Calculations on RhH3 (R-3c, No. 167) with DFT-r2SCAN yield a modulus of rigidity (G) of 45 GPa and a Young's modulus of 114 GPa.
Calculations on W3Ni3B2 (P-62m, No. 189) with DFT-r2SCAN yield a modulus of rigidity (G) of 161 GPa and a Young's modulus of 411 GPa.
Calculations on CuAlGe2P4 (I-4) with DFT-r2SCAN yield a modulus of rigidity (G) of 58 GPa and a Young's modulus of 143 GPa.
With DFT-r2SCAN, we obtain for Zr3Nb3C (Fd-3m, No. 227) a modulus of rigidity (G) of 38 GPa and a Young's modulus of 104 GPa.
Calculations on Bi2In2Se5 (P-3m1, No. 164) with r2SCAN+rVV10 yield a modulus of rigidity (G) of 19 GPa and a Young's modulus of 50 GPa.
Calculations on Bi2HfO4Se (P2_1/c, No. 14) with r2SCAN+rVV10 yield a modulus of rigidity (G) of 51 GPa and a Young's modulus of 133 GPa.
Calculations on LiSi2N3 (Cmc2_1, No. 36) with DFT-r2SCAN yield a modulus of rigidity (G) of 132 GPa and a Young's modulus of 314 GPa.
Calculations on Cu2NiTiO4 (P2/c, No. 13) with r2SCAN+U yield a modulus of rigidity (G) of 51 GPa and a Young's modulus of 137 GPa.
With r2SCAN+rVV10, we obtain for NaSbO2 (Cc) a modulus of rigidity (G) of 21 GPa and a Young's modulus of 54 GPa.
Calculations on Ni2MnO3 (P-3m1, No. 164) with DFT-r2SCAN yield a modulus of rigidity (G) of 86 GPa and a Young's modulus of 225 GPa.
With DFT-r2SCAN, we obtain for Ca6CBi2 (P4/mmm) a modulus of rigidity (G) of 34 GPa and a Young's modulus of 78 GPa.
Calculations on cubic Laves phase LaRh2 with DFT-r2SCAN yield a modulus of rigidity (G) of 46 GPa and a Young's modulus of 124 GPa.
With DFT-r2SCAN, we obtain for Si2C5 (Pna2_1, No. 33) a modulus of rigidity (G) of 41 GPa and a Young's modulus of 97 GPa.
With DFT-r2SCAN, we obtain for ScV2MoC3H (R3m) a modulus of rigidity (G) of 98 GPa and a Young's modulus of 259 GPa.
Calculations on LiHf3N4 (Pm-3m, No. 221) with DFT-r2SCAN yield a modulus of rigidity (G) of 194 GPa and a Young's modulus of 464 GPa.
Calculations on CsAgCuVTe4 (Pna2_1, No. 33) with r2SCAN+rVV10 yield a modulus of rigidity (G) of 10 GPa and a Young's modulus of 25 GPa.